Simulation summary

r2SCAN+rVV10 gives a surface Zr atom (bonded to 7 O, and to Cl of the adsorbate; 1.1 Å below the adsorbate-free surface's top heavy atom) beside reacted Si(nPr)Cl3 (split into C3H7Cl2Si (on O and Zr) and Cl (on Zr)) on hydroxylated monoclinic ZrO2(-111), with 4.5 bridging OH per nm² (coverage 0.75 per nm²) (remark: other products may be lower) a shortest bond length Zr-O of 2.16 Å, a longest bond length Zr-O of 2.38 Å and a bond length Zr-Cl (to the adsorbate) of 2.68 Å.